Simulation summary

Compound, Space group, Case, Functional, Computed E_gap [eV], expt.
γ-AlLiO₂, -, -, HSE06, 6.56, -
V₂MgO₆, C2/m, -, SCAN0, 5.03, -
LiMgIrSn, F-43m, -, r2SCAN, 0.00, -
LaCN2F, Cmcm, -, M08-SO, 6.48, -
ordered Cs₀.₅Na₀.₅I, P4/nmm, -, DD-r2SCANH, 5.95, -
Ru₅V, Cmmm, in the unit cell of VNi₅, r2SCAN, 0.00, -
AlSc₅N₆, Pmmm, -, TASK, 0.97, -
CaAuCd3, I4mm, -, HSE06, 0.00, -
ordered CdS₀.₅Te₀.₅, Cm, -, HSE06, 0.00, -
B2NAs, P-4m2, at 2.5 GPa, PBEsol, 0.00, -
Mg₂GeO₄, Imma, -, SCAN0, 5.92, "Mg2GeO4 (spinel, Fd-3m): optical gap 5.1 eV (film, spectroscopic ellipsometry)"
GaRuCa₂N, P4/mmm, -, HSE06, 0.00, -
Al₃P₂As, Imm2, +0.5% (100) biaxial strain, HSE06, 2.11, -
AgCs₂I, R3m, -, B3PW91, 2.52, -
Bi₃LaSc₄O₁₂, P1, -, HSE06, 4.15, -
Sn₂Zr, Fddd, -, HSE06, 0.00, -
Au₂BaSiSe₄, I222, -, PBEsol, 0.49, -
SnCoMn₂, F4̄3m, -1.2% uniaxial strain parallel to [111], PBEsol+DMFT, 0.00, -
Pb₂NaKBr₆, R3, +0.8% uniaxial strain parallel to [11̄00], HSE06, 3.49, -
GeH, R3̄m, in the unit cell of SiH, HSE06+D3, 2.40, -
Rb₄Sn₃GeSb₂Bi₂, Cm, -, r2SCAN, 0.22, -
Zr3Ti3Sn2P, P-62m, -, HSE06, 0.00, -
NiSe₂, P3̄m1, -, HSE06, 0.00, -
Cr3Mo2WB6, C2, on the lattice of Ta3Mo2WB6, r2SCAN, 0.00, -